With DFT-r2SCAN, we obtain for the (001) surface of CoCr2Te4 in C2/m (11.6 Å film) an average DOS within approximately ±0.2 eV of the Fermi level of 0.511 states/eV per atom, a DOS spin polarization near E_F of 45.88 % and a largest on-site spin moment of 3.540 Bohr magnetons. With DFT (LDA), we obtain for Al3GaIn2Sb6 in P1, #1 a theoretical largest energy gap near the Fermi level of 0.412 eV and a theoretical energy separation between the highest filled and lowest empty states of 0.412 eV. With r2SCAN+D3(BJ), we obtain for ZrVS2Se2 in P2/m an average DOS within approximately ±0.2 eV of the Fermi level of 0.333 states/eV per atom, a DOS spin polarization near E_F of 72.83 % and a largest on-site spin moment of 1.331 Bohr magnetons. Calculations on TiCdNa2O4 in I-4, #82 with N12-SX yield a theoretical lowest direct bandgap of 5.048 eV. Calculations on an antimony substitutional on tellurium (Sb_Te) (site 1 of 3) in TiHf2Se3Te3 in P3m1, #156 (1/12 substitution) with HSE06+D3(BJ) yield an average DOS within approximately ±0.4 eV of the Fermi level of 0.162 states/eV per atom. With DFT-PBEsol, we obtain for a (001)-oriented surface of GaZnMg in C2/m, #12 (d_slab = 14.8 Å) a specific surface energy of 0.76 J/m². With DFT-HSE06, we obtain for Ag4Au5Pt in P4/mmm, #123 a theoretical energy gap of 0.00 eV. Calculations on the (11-20) surface of AlB2-type BaGa2 in P6/mmm (17.5 Å film) with r2SCAN+rVV10 yield a specific surface energy of 1.03 J/m². With DFT-r2SCAN, we obtain for a tungsten substitutional on niobium (W_Nb) in niobium digermanide in P3212, #153 (1/9 substitution) an average DOS within approximately ±0.4 eV of the Fermi level of 0.330 states/eV per atom. Calculations on a (100)-oriented surface of PbKF2Br in Cmcm, #63 (d_slab = 11.9 Å) with vdW-DF-cx yield an EA of 2.15 eV. Calculations on a titanium substitutional on zirconium (Ti_Zr) in ZrSc2Mg in P4/mmm, #123 (1/8 substitution) with DFT-HSE06 yield an average DOS within approximately ±0.4 eV of the Fermi level of 0.746 states/eV per atom. With DFT-PBEsol, we obtain for a neutral aluminum monovacancy (V_Al) (next to 2 N) in Al4Ga4N5As3 in Cm, #8 (32-atom supercell) an average DOS within approximately ±0.4 eV of the Fermi level of 0.159 states/eV per atom. With DFT-r2SCAN, we obtain for a cobalt substitutional on nickel (Co_Ni) in Al8NiZr2 in P4/mmm, #123 (1/4 substitution) a unit-cell edge length a of 4.102 Å, a c of 10.73 Å, a mean distance between the dopant and its 8 nearest neighbours of 2.412 Å and a relative variation of the volume per atom of -0.137 %. Calculations on Ag2CaSrO4 in P-1, #2 with DFT (LDA) yield a m_h* (harmonic average over directions) of 0.707 m0. With DFT-PBEsol, we obtain for PdCu2Ag2 in Amm2, #38 a theoretical energy gap of 0.00 eV. Calculations on Nb4CrFeB4 in P4/m with DFT-r2SCAN yield a volume of 11.4 Å³ per atom. Calculations on a neutral zinc monovacancy (v_Zn) in Zn2Pd9V in P4/mmm, #123 (48-atom supercell) with DFT-r2SCAN yield an average DOS within approximately ±0.4 eV of the Fermi level of 0.880 states/eV per atom. Calculations on Sn substituting for Ga in In3GaAs4 in P3m1 (1 in 4) with HSE03 yield a theoretical energy separation between the highest filled and lowest empty states of 0.000 eV. Calculations on a neutral magnesium monovacancy (V_Mg) (site 1 of 3) in Ir4TaMg3 in P4/mmm, #123 (vs. pure elements, 32 atoms/cell) with PET-OMat-S (machine-learned potential) yield a defect formation energy of 3.34 eV. With r2SCAN+rVV10, we obtain for substitutional palladium (Pd_Cu) (site 1 of 2) in copper in C2/m, #12 (1/27 substitution) an average DOS within approximately ±0.4 eV of the Fermi level of 0.269 states/eV per atom. With PET-OMAD-S (machine-learned potential), we obtain for the (11-20) surface of Pb3SnS3Se in R3m (4.2 Å film) a specific surface energy of 0.24 J/m². Calculations on a bismuth substitutional on molybdenum (Bi_Mo) in MoTi4C4N in R-3m, #166 (1/4 substitution) with r2SCAN+SOC yield an average DOS within approximately ±0.4 eV of the Fermi level of 0.330 states/eV per atom. Calculations on the (010) surface of Al3BNP3 in Cm (7.0 Å film) with DFT-PBEsol yield a specific surface energy of 0.65 J/m². Calculations on Lu2BaO4 in I41/amd, #141 with DFT-HSE06 yield a unit-cell edge length a of 6.933 Å and a c of 9.798 Å.